Simulation summary

With r²SCAN+rVV10, we obtain for the silver copper chloride Ag₃CuCl₄ (No. 121) an electron DOS effective mass of 0.29 mₑ, an effective conduction band density of states (300 K) of 3.8e+18 cm⁻³, an energy distance from the lowest conduction band to the next of 1.46 eV, an effective mass of holes of 6.6 mₑ, a hole DOS mass m_dh of 7.1 mₑ and an effective DOS N_v (T = 300 K) of 4.8e+20 cm⁻³.

Calculations on Na₃Ca₂SbO₆ (No. 70) with r²SCAN yield an electron DOS effective mass of 0.43 mₑ, an effective conduction band density of states (300 K) of 7.2e+18 cm⁻³, an energy distance from the lowest conduction band to the next of 1.28 eV, an effective mass of holes of 4.0 mₑ, a hole DOS mass m_dh of 6.7 mₑ and an effective DOS N_v (T = 300 K) of 4.3e+20 cm⁻³.

With r²SCAN+rVV10, we obtain for Ag2CdSiTe3S (Cm) an electron DOS effective mass of 0.14 mₑ, an effective conduction band density of states (300 K) of 1.3e+18 cm⁻³, an energy distance from the lowest conduction band to the next of 1.03 eV, an effective mass of holes of 0.61 mₑ, a hole DOS mass m_dh of 1.1 mₑ and an effective DOS N_v (T = 300 K) of 2.9e+19 cm⁻³.

Calculations on the cesium zinc neptunium sulfide Cs₂ZnNp₂S₆ (No. 12) with r²SCAN+rVV10 yield an electron DOS effective mass of 9.2 mₑ, an effective conduction band density of states (300 K) of 7e+20 cm⁻³, a spacing of the two lowest conduction bands in the spin channel of the CBM of 0.02 eV, an effective mass of holes of 28 mₑ, a hole DOS mass m_dh of 13 mₑ and an effective DOS N_v (T = 300 K) of 1.2e+21 cm⁻³.